Computed values

When the reaction MoO2Cl2 → MoO2Cl* + Cl* on Co(0001) with 1 ML of H in fcc hollow sites (0.84 nm² cell) is calculated with r²SCAN+rVV10 (remark: an unconfirmed saddle), the dTS(Mo–Cl) of the bond cleaved in the reaction is 3.66 Å and the lower limit on the imaginary-mode wavenumber at the TS is 35 cm^-1.
When the reaction Cl* + MoOCl4 → MoOCl5* (bound by one of its O in the place of that Cl) on (101) face of α-cristobalite (SiO2) bearing 4.9 chlorine atoms per square nanometer (1.63 nm² cell) is calculated with r²SCAN+rVV10, the dTS(Mo–Cl) of the bond formed in the reaction is 2.60 Å, the dTS(O–Si) of the bond formed in the reaction is 2.00 Å, the dTS(Cl–Si) of the bond cleaved in the reaction is 2.21 Å and the lower limit on the imaginary-mode wavenumber at the TS is 62 cm^-1.